At the DFT (PBEsol) level, tetragonal InPd2Gd2(100) surface [P4/mbm] (3.8 Å thick film) shows a surface energy of 1.33 J/m². According to DFT (PBEsol), monoclinic CrTi2HfC4(010) surface [C2/m] (7.7 Å thick film) has a surface energy of 3.19 J/m². According to hybrid DFT (HSE06), tetragonal ordered Sr0.5Ca0.5Ag(110) surface [P4/mmm] (10.6 Å thick film) (remark: doubtful: it includes the strain energy of another functional's geometry) has a surface energy of 0.52 J/m². At the DFT (r2SCAN) level, the (001) surface of Ru2ZnO6 [P42/mnm] (9.1 Å film) shows a surface energy of 1.21 J/m². According to SevenNet-0 (machine-learned potential), the (010) surface of LaSeO3F [P21/m] (11.1 Å film) (remark: doubtful: the cells may differ in a second way, such as a distortion that only some of them made, so their differences needn't come from the stated change) has a surface energy of 0.35 J/m². According to DFT-LDA, the (001) surface of ZrCoSi [Pnma] (14.1 Å film) (remark: doubtful: it includes the strain energy of another functional's geometry) has a surface energy of 2.87 J/m². According to PET-OMat-S (machine-learned potential), rhombohedral CuPt3(11-20) surface [R-3m] (6.8 Å thick film) has a surface energy of 1.93 J/m². According to hybrid DFT (HSE06), the (001) surface of CeTeCl [P4/nmm] (8.1 Å film) (remark: doubtful: it includes the strain energy of another functional's geometry) has a surface energy of 0.30 J/m². At the LDA+U level, tetragonal Ti2GeO6(001) surface [P4_2/mnm] (17.6 Å thick film) (remark: doubtful: it includes the strain energy of another functional's geometry) shows a surface energy of 2.41 J/m². At the PET-OMat-S (machine-learned potential) level, orthorhombic Al8RhIr2(001) surface [Immm] (11.4 Å thick film) shows a surface energy of 1.69 J/m². At the optPBE-vdW level, trigonal tin ditelluride(0001) surface [P-3m1] (11.3 Å thick film) shows a surface energy of 0.24 J/m². At the DFT (PBEsol) level, orthorhombic FeMn5(010) surface [Cmmm] (10.6 Å thick film) (remark: doubtful: the cells may be in different spin or electronic states, so their differences needn't come from the stated change) shows a surface energy of 3.84 J/m². At the hybrid DFT (HSE06) level, monoclinic GaBiO3(001) surface [P2_1/c] (7.5 Å thick film) shows a surface energy of 0.37 J/m². According to BLYP, the (100) surface of MgIrGe [P4/nmm] (10.2 Å film) (remark: doubtful: it includes the strain energy of another functional's geometry) has a surface energy of 0.80 J/m². According to DFT (PBEsol), the (101) surface of Ta2Ru3Al [P4/mmm] (5.9 Å film) has a surface energy of 3.20 J/m². At the MACE-MPA-0 (machine-learned potential) level, the (100) surface of SrMnPdAs2 [I-4m2] (6.2 Å film) shows a surface energy of 0.80 J/m². According to DFT (r2SCAN), tetragonal ordered In0.8Ga0.2P(100) surface [I-4] (18.3 Å thick film) has a surface energy of 1.09 J/m². According to PBEsol+SOC, monoclinic FeCrSb4(110) surface [P2/m] (5.5 Å thick film) (remark: doubtful: it includes the strain energy of another functional's geometry) has a surface energy of 0.57 J/m². According to hybrid DFT (HSE06), the (010) surface of La2Ru2Ga2C [C2/m] (10.6 Å film) (remark: doubtful: it includes the strain energy of another functional's geometry) has a surface energy of 1.67 J/m². According to DFT (PBEsol), a (10-10) slab of trigonal palladium(II) hexafluoropalladate(IV) [P321] (6.3 Å thick film) has a surface energy of 0.34 J/m². According to DFT (PBEsol), the (111) surface of VMo [Fd-3m] (10.5 Å film) has a surface energy of 3.44 J/m². According to DFT (r2SCAN), the (100) surface of SrCuPtGe2 [I-4m2] (6.4 Å film) has a surface energy of 0.97 J/m². According to OFR2, triclinic Bi2HgSn2(001) surface [P-1] (11.5 Å thick film) (remark: doubtful: it includes the strain energy of another functional's geometry) has a surface energy of 0.51 J/m². At the PET-OMAD-S (machine-learned potential) level, the (110) surface of AgAl3 [P4/nmm] (10.2 Å film) shows a surface energy of 1.05 J/m². At the DFT-LDA level, the (100) surface of CaPbO3 [Pnma] (11.8 Å film) (remark: doubtful: it includes the strain energy of another functional's geometry) shows a surface energy of 1.28 J/m². At the DFT (PBEsol) level, the (101) surface of delta′-Ti2N [I41/amd] (11.2 Å film) shows a surface energy of 2.67 J/m². According to hybrid DFT (HSE06), monoclinic FeTeO3F(001) surface [P2_1/c] (6.2 Å thick film) (remark: not the ground state) has a surface energy of 0.95 J/m². At the DFT (PBEsol) level, hexagonal Cu4Sc3Si2(10-10) surface [P-62m] (5.5 Å thick film) shows a surface energy of 2.05 J/m². At the MACE-MPA-0 (machine-learned potential) level, orthorhombic Cd2OSe(100) surface [Cmc2_1] (7.5 Å thick film) shows a surface energy of 0.27 J/m². According to DFT (PBEsol), rhombohedral Co5Te6(10-11) surface [R-3] (5.4 Å thick film) has a surface energy of 0.61 J/m². According to r2SCAN+SOC, monoclinic Pt2IrMo3(001) surface [P2/m] (13.3 Å thick film) (remark: doubtful: it includes the strain energy of another functional's geometry) has a surface energy of 2.48 J/m². At the DFT (r2SCAN) level, the (11-20) surface of CrN2 [P-6m2] (9.4 Å film) (remark: doubtful) shows a surface energy of 2.47 J/m².